First-principles data

With DFT (r2SCAN), we obtain for NaLiO2 (Cmmm) (remark: doubtful: the cell and its end members may not have kept one structure) an energy relative to the composition-weighted average of LiO and NaO in their P42/mnm forms of 21.04 meV atom⁻¹.